First-principles data

CuHg₂GaTe₄ [No. 82] by r²SCAN+rVV10 -> nearest neighbours (Cu–Te) 2.55 Å, nearest neighbours (Ga–Te) 2.64 Å, nearest neighbours (Hg–Te) 2.82 Å
Pd₂US₄ [No. 88], (101) face, S-terminated, with S and US beneath, from the bulk band edges by r2SCAN -> electron affinity 5.31 eV
Bi6ZrO12 [R-3], (10-11) surface, ending in BiO over O by r2SCAN -> work function 5.10 eV
NaPb₂IO₆ [No. 14], (10-1) face, O-terminated, with O and O beneath by r2SCAN -> tensile surface stress averaged over directions -0.1 N/m